DFT results

According to r²SCAN, the (11-20) facet of yttrium copper zinc arsenide (YCuZnAs2) (P3m1) (YCuZnAs2 termination above YCuZnAs2, from the bulk band edges) has a CBM depth below vacuum of 3.61 eV.

According to r²SCAN+rVV10, the (10-14) surface of rhombohedral B<sub>2</sub>BaS<sub>4</sub> (R-3c, #167) (S termination above Ba, from the bulk band edges) has a CBM depth below vacuum of 3.06 eV.

According to r²SCAN, the (120) surface of wadsleyite (dimagnesium silicate) (2 O (out of Mg<sub>4</sub>O<sub>8</sub>) termination above Si, Mg<sub>4</sub>O<sub>6</sub> (out of Mg<sub>4</sub>O<sub>8</sub>) and Si, from the bulk band edges) has a CBM depth below vacuum of 1.54 eV.

At the HSE06 level, the (11-1) surface of C12H8Hg2I4N6 (P-1) (ending in H (out of CH3) over CH2 (out of CH3), 2 C, CN, CH, NI (out of HgNI), C, N, N, C, HgN (out of HgNI) and I, from the bulk band edges) shows a CBM depth below vacuum of 4.32 eV.

According to HSE06, the (110) surface of triclinic CaGeO<sub>5</sub>Zr (P-1, #2) (2 O termination above O, from the bulk band edges) has a CBM depth below vacuum of 2.46 eV.

At the r²SCAN+rVV10 level, the (010) surface of orthorhombic CaSb<sub>2</sub>SrZn (Cmc2<sub>1</sub>, #36) (Sr termination above Sb, from the bulk band edges) shows a CBM depth below vacuum of 2.24 eV.

At the r²SCAN+rVV10 level, the (120) surface of orthorhombic Ba(OH)<sub>2</sub>·H<sub>2</sub>O (Pmc2<sub>1</sub>, #26) (H termination above H and Ba, from the bulk band edges) shows a CBM depth below vacuum of 0.28 eV.

According to HSE06, the (110) surface of cubic OS<sub>3</sub>Zn<sub>4</sub> (P-43m, #215) (Zn<sub>2</sub>OS termination above Zn, from the bulk band edges) has a CBM depth below vacuum of 3.98 eV.

According to r²SCAN, the (331) surface of cubic cesium closo-dodecaborate (Cs<sub>2</sub>B<sub>12</sub>H<sub>12</sub>) (Fm-3, #202) (H termination above half a layer of H, BH (out of B<sub>2</sub>H), H (out of BH), B (out of BH), B (out of B<sub>2</sub>H), B, CsH, half a layer of H, B, B, H and B, from the bulk band edges) has a CBM depth below vacuum of 1.39 eV.

At the HSE06 level, the (010) surface of monoclinic La<sub>5</sub>NO<sub>2</sub>S<sub>4</sub> (C2/m, #12) (La5NO2S4 termination above La5NO2S4, from the bulk band edges) shows a CBM depth below vacuum of 2.15 eV.

At the r²SCAN level, the (11-1) surface of monoclinic Ag<sub>2</sub>O<sub>7</sub>P<sub>2</sub> (C2/m, #12) (O termination above O, from the bulk band edges) shows a CBM depth below vacuum of 7.12 eV.

According to r²SCAN+rVV10, the (10-10) surface of K6Na3AlSb4 (P63/mmc) (ending in Na over Al, from the bulk band edges) has a CBM depth below vacuum of 1.72 eV.

According to r²SCAN+rVV10, the (001) surface of monoclinic hafnium triselenide (HfSe<sub>3</sub>) (P2<sub>1</sub>/m, #11) (2 Se termination above Hf, from the bulk band edges) has a CBM depth below vacuum of 5.05 eV.

According to r²SCAN+U, the (131) surface of YCo3O6 (C2/m) (ending in 3 O over YCo3, from the bulk band edges) has a CBM depth below vacuum of 3.00 eV.

At the HSE06 level, the (111) surface of orthorhombic MoNbO<sub>4</sub> (Cmmm, #65) (2 O termination above NbMo, from the bulk band edges) shows a CBM depth below vacuum of 4.13 eV.

At the r²SCAN level, the (0001) surface of rhombohedral Bi<sub>2</sub>GaNiO<sub>6</sub> (R3, #146) (Ni termination above 3 O, from the bulk band edges) shows a CBM depth below vacuum of 4.86 eV.